Computed values

| compound | space group | case | theory | remark | result |
|---|---|---|---|---|---|
| AuCuS | Cmcm | on the lattice of AgCuS | r²SCAN | - | minimum optical phonon frequency ω_min at the Γ point (imaginary modes negative) 20.92 cm^-1 |
| VPdGa2 | P4/mmm | - | r²SCAN-L | - | DOS near EF (about ±0.2 eV) 0.576 states/eV per atom; average vF 3.642 10⁵ m/s |
| Be2CuInS4 | I-42m | - | PBEsol | - | bulk modulus K 87 GPa |
| YCuOTe | P4/nmm | - | r²SCAN | - | V/N 18.6 Å³ per atom |
| W3TaGeSi7 | P4mm | - | PBEsol | - | bulk modulus K 217 GPa |
| ScYAlN3 | P-3m1 | - | r²SCAN+SOC | - | reciprocal of the direction-averaged inverse hole effective mass 0.452 m0 |
| In2GaAl2P5 | I-4m2 | +2.25% shear strain between [110] and [001] | r²SCAN | - | low-frequency dielectric constant 11.1 |
| PdCu4Bi | F-43m | on the lattice of PdCu4Sb | SCAN | - | DOS near EF (about ±0.2 eV) 0.359 states/eV per atom |
| W2MoPt | P4/mmm | - | PET-MAD-S 1.6 (machine-learned potential) | without LO-TO splitting | maximum zone-center phonon frequency (no LO-TO splitting) 211 cm^-1 |
| LiCuGa2S4 | I-42m | - | HSE06 | - | density 3.643 g cm⁻³; avg. NN distance rNN 2.312 Å; a-axis length 5.254 Å; unit-cell parameter c 11.17 Å; avg. distance from S to its 4 NNs 2.324 Å |
| ordered Mg0.5Zn0.5Se | R3m | - | r²SCAN | - | minimum optical phonon frequency ω_min at the Γ point (imaginary modes negative) 55.79 cm^-1; κl,avg (300 K) 14.09 W/(m·K); in-plane (⊥ c) lattice thermal conductivity at 300 K 14.57 W/(m·K); lattice thermal conductivity κL along c at 300 K 13.13 W/(m·K); isotropic average of the lattice thermal conductivity tensor at 300 K in the absence of isotopic disorder 15.02 W/(m·K) |
| TaNbW10 | P-1 | - | PBEsol | - | ΔHf -0.06 eV/atom |
| Zr2Ga | I4/mmm | - | r²SCAN | - | density 6.965 g cm⁻³; avg. NN distance rNN 2.905 Å; a-axis length 3.601 Å; unit-cell parameter c 9.272 Å; ⟨dNN⟩ (Zr site, 14-fold coordination) 3.182 Å |
| Cu2Ga2SO3 | Cm | - | r²SCAN | - | CBM effective mass 0.43 m0 |
| WOBr3 | C2/m | +1% uniaxial strain along [100] | r²SCAN+rVV10 | - | V/N 24.9 Å³ per atom |
| Cu2HgSiSe2Te2 | C2 | - | r²SCAN | doubtful: the gap is so narrow that the bands may be inverted | CBM effective mass 0.05 m0 |
| ordered Ge0.6Si0.4 | R-3m | - | LDA | - | minimum optical phonon frequency ω_min at the Γ point (imaginary modes negative) 54.27 cm^-1 |
| CuCdInS3 | Cm | - | TASK | doubtful | reciprocal of the direction-averaged inverse hole effective mass 0.593 m0 |
| SnBr2 | C2/m | - | r²SCAN+rVV10 | without LO-TO splitting | maximum zone-center phonon frequency (no LO-TO splitting) 166 cm^-1 |
| Li5H4F | C2/m | - | r²SCAN | - | CBM effective mass 0.85 m0 |
| BaTaNbO6 | Cm | +1.5% uniaxial strain along [001] | r²SCAN | - | low-frequency dielectric constant 14.9 |
| ordered Sn0.6Si0.3Ge0.1 | R3m | +1% uniaxial strain along [11-20] | PBEsol | without LO-TO splitting | maximum zone-center phonon frequency (no LO-TO splitting) 354 cm^-1 |
| K2NiF4-type Rb2ZnF4 | - | - | PET-MAD-S 1.6 (machine-learned potential) | - | minimum optical phonon frequency ω_min at the Γ point (imaginary modes negative) 80.09 cm^-1 |
| LiSO3F | C2/m | -1.5% biaxial strain in the (001) plane | CHGNet 0.3.0+D3(BJ) (machine-learned potential) | without LO-TO splitting | maximum zone-center phonon frequency (no LO-TO splitting) 1252 cm^-1 |